Compound & Symmetry & System & Functional & Result & measured \\
\hline
Be$_{10}$O$_7$N$_2$ & R3m, No. 160 & - & r²SCAN & r2SCAN high-frequency relative permittivity 3.25 & - \\
Na$_2$ZnSn$_4$Ge & I$\bar{4}$2d, No. 122 & - & HSE06 & theoretical smallest direct band-gap energy E$_g$,dir 0.96 eV & - \\
Na$_7$BiMg$_2$HgTeO$_{12}$ & C2, No. 5 & - & r²SCAN & atomic volume 11.9 Å³/atom & - \\
K$_3$NaMg$_2$Si$_2$O$_8$ & C2, No. 5 & - & r²SCAN+rVV10 & magnetic moment per atom 0.00 μ_B/atom & - \\
Ba2BiIrO6 & C2/m & - & HSE06 & theoretical E$_{gap}$ 1.18 eV & - \\
AgIn(SeO$_4$)$_2$ & C2/m, No. 12 & - & r²SCAN & shear modulus 20 GPa; modulus of elasticity 52 GPa & - \\
LiAlTe2 & I-42d & temperature: 300 & r²SCAN+rVV10 & phonon thermal conductivity κ$_{ph}$ in the direction where it is highest, from the Boltzmann equation with r2SCAN at 300 K 7.51 W/mK; direction-averaged phonon thermal conductivity of the isotopically pure crystal at 300 K from the Boltzmann transport equation with r2SCAN 6.51 W/mK; four-phonon scattering fraction for heat-carrying modes at 300 K from the Boltzmann transport equation with r2SCAN 15.6 %; phonon mean free path at which the normalized cumulative κ$_L$ reaches 0.5 (BTE with r2SCAN, T = 300 K) 77.5 nm; a-axis lattice thermal conductivity at 300 K (r2SCAN, phonon BTE) 5.61 W/mK; b-axis lattice thermal conductivity at 300 K from the Boltzmann transport equation with r2SCAN 5.61 W/mK & - \\
PbLuCuS$_3$ & Pnma, No. 62 & temperature: 300 & Boltzmann equation in PET-MAD, on a structure that the potential relaxed and DFT didn't & fractional contribution of the wave-like channel to κ$_{ph}$ at T = 300 K from the BTE using a machine-learning potential (MLP) 33.07 %; four-phonon scattering fraction for heat-carrying phonons at 300 K (BTE, MLIP) 20.7 %; phonon mean-free-path at a normalised accumulated thermal conductivity of 0.5 at 300 K (Peierls–Boltzmann equation, ML interatomic potential) 2.3 nm; a-axis lattice thermal conductivity at 300 K (BTE, machine-learned potential) 0.55 W/mK; bb component of the lattice thermal conductivity tensor at 300 K (BTE with MLIP force constants) 1.03 W/mK; κ$_{ph}$ ∥ c (300 K, BTE, ML potential) 0.35 W/mK & - \\
CaMgMn$_2$O$_4$ & Pc, No. 7 & - & r²SCAN & lowest optical phonon frequency ω$_{opt}$(Γ) 88 cm-1 & - \\
Zn$_4$Be$_{13}$S$_{16}$ & C2, No. 5 & - & r²SCAN & bulk modulus K 79 GPa & - \\
K$_3$BSe$_3$ & P6$_3$/m, No. 176 & - & r²SCAN & theoretical E$_{gap}$ 2.53 eV & - \\
Sb$_2$Se$_2$S & Pnma, No. 62 & - & HSE06+D3 & formation enthalpy -0.28 eV atom⁻¹ & - \\
Pd5Au2In2 & Cmcm & - & r²SCAN & formation enthalpy -0.42 eV atom⁻¹ & - \\
KAu (potassium auride) & Fm$\bar{3}$m, No. 225 & - & HSE06 & N$_v$*K* for holes (HSE06) 14.9; minimum effective mass of holes over all directions at the HSE06 level 2.01 m_0; HSE06 hole effective mass along the heaviest direction 2.01 m_0; smallest HSE06-calculated vertical energy distance from the hole band to the next band near the VB edge 1.24 eV; assured HSE06 complexity factor for holes 12.1; assured DOS mass m$_d$* for holes from HSE06 10.41 m_0 & - \\
Ti$_5$Si$_3$ (pentatitanium trisilicide) & I4/mcm, No. 140 & - & r²SCAN & volumetric mass density 4.37 g cm⁻³; cohesive energy per atom 5.43 eV atom⁻¹; electronic DOS g(E$_F$) 0.682 per eV per atom & Ti5Si3 (P63/mcm): density = 4.32 g/cm³ (pycnometry) \\
ReFe$_3$Si$_4$ & P4/mmm, No. 123 & - & r²SCAN & volumetric mass density 8.79 g cm⁻³; cohesive energy per atom 5.19 eV atom⁻¹; electronic DOS g(E$_F$) 0.325 per eV per atom & - \\
Mg$_2$ZnS$_3$ & Cmc2$_1$, No. 36 & - & r²SCAN & volumetric mass density 2.69 g cm⁻³; E$_{compound}$ − E$_{competing}$ phases 24 meV per atom; cohesive energy per atom 3.71 eV atom⁻¹ & - \\
Cs2Mo4O13 & R3 & - & r²SCAN+U & shear modulus 21 GPa; modulus of elasticity 52 GPa & - \\
Al2C & R-3m & - & r²SCAN & atomic volume 12.3 Å³/atom & - \\
Ti$_{12}$Ir$_3$Si & Fm$\bar{3}$, No. 202 & - & PBEsol & formation enthalpy -0.57 eV atom⁻¹ & - \\
CsLuSnS$_4$ & P$\bar{1}$, No. 2 & - & HSEsol & atomic volume 29.4 Å³/atom & - \\
CuO (cupric oxide) & P4$_2$/m, No. 84 & temperature: 300, grain: 50 & Boltzmann equation in r²SCAN+U & mean phonon Γ/ω at 300 K (r2SCAN+U BTE) 0.92 %; coherence fraction κ$_C$/κ$_L$ at 300 K (r2SCAN+U, BTE) 1.61 % & - \\
MgAl$_2$SiAs$_4$ & I$\bar{4}$2m, No. 121 & - & HSE06 & theoretical smallest direct band-gap energy E$_g$,dir 2.00 eV; volumetric mass density 3.64 g cm⁻³; E$_{compound}$ − E$_{competing}$ phases 8 meV per atom & - \\
Zn$_4$AlSbTe$_4$ & R3m, No. 160 & - & an independent-particle absorption spectrum (r²SCAN, shifted to HSE06+D3's gap) & theoretical blueshift of the optical absorption onset from the electronic band gap 0.24 eV & - \\
WO$_3$ (tungsten trioxide) & P2$_1$/c, No. 14 & - & r²SCAN+U & volumetric mass density 7.27 g cm⁻³; E$_{compound}$ − E$_{competing}$ phases -57 meV per atom & WO3 (triclinic, P-1): density = 7.16 g/cm³ \\
PbMo$_4$Re$_2$Se$_8$ & P$\bar{1}$, No. 2 & - & r²SCAN+rVV10 & volumetric mass density 8.41 g cm⁻³; E$_{compound}$ − E$_{competing}$ phases 42 meV per atom; cohesive energy per atom 4.89 eV atom⁻¹ & - \\
marcasite-type ruthenium diarsenide & - & temperature: 300, bands: hse06, carriers: electrons, doping: 19 & strained cells' stresses (r²SCAN) & longitudinal (P-wave) modulus fed into AMSET 322 GPa & - \\
Th$_2$Ge$_2$NbN$_7$ & P$\bar{4}$2$_1$m, No. 113 & - & HSE06 & theoretical smallest direct band-gap energy E$_g$,dir 3.66 eV; theoretical E$_{gap}$ with SO coupling 3.54 eV; volumetric mass density 7.73 g cm⁻³; E$_{compound}$ − E$_{competing}$ phases 7 meV per atom & - \\
LiRhPdSb & P4/nmm & (100) surface & r²SCAN & work function φ 4.04 eV & - \\
InBi$_2$ & P6/mmm, No. 191 & - & r²SCAN+rVV10 & formation enthalpy 0.07 eV atom⁻¹ & - \\
CaBi$_2$O$_4$ & Pbam, No. 55 & - & r²SCAN+rVV10 & magnetic moment per atom 0.00 μ_B/atom & - \\
Sb$_2$S$_5$ (antimony pentasulfide) & P2$_1$2$_1$2, No. 18 & - & r²SCAN+rVV10 & atomic volume 28.1 Å³/atom & - \\